Simulation summary

orthorhombic Mo2Ta3W3 (space group No. 38), neutral Mo vacancy (next to 2 Mo, 4 Ta and 2 W), 32-atom cell, from the pure elements / DFT-PBEsol / defect formation energy 4.16 eV
tetragonal Co2IrNi (space group No. 119), neutral Ir vacancy, 32-atom cell, from the pure elements / DFT-r2SCAN / defect formation energy 2.04 eV
monoclinic ordered Ga0.25Al0.75As (space group No. 8), neutral interstitial As, 32-atom cell, from the pure elements / DFT (LDA) (remark: doubtful: it includes the strain energy of another functional's geometry) / defect formation energy 3.08 eV
La2NiN2 (space group I4/mmm), neutral Ni-on-N antisite, 25-atom cell, from the pure elements / r2SCAN+rVV10 / defect formation energy 4.61 eV
monoclinic Cr5CsS8 (space group No. 12), neutral He interstitial, 28-atom cell, from the pure elements / DFT-HSE06 (remark: not the ground state; doubtful: it includes the strain energy of another functional's geometry) / defect formation energy 0.66 eV
orthorhombic Ta2O5 (tantalum pentoxide) (space group No. 65), neutral C interstitial, 28-atom cell, from the pure elements / PET-OMAD-S (machine-learned potential) / defect formation energy 3.85 eV
triclinic GeLa3Pt3 (space group No. 2), neutral Ge vacancy, 28-atom cell, from the pure elements / DFT-r2SCAN / defect formation energy 1.32 eV
monoclinic S4Se4Sn3Ta (space group No. 10), neutral Se vacancy (next to 3 Sn), 24-atom cell, from the pure elements / DFT (LDA) (remark: doubtful: it includes the strain energy of another functional's geometry) / defect formation energy 1.61 eV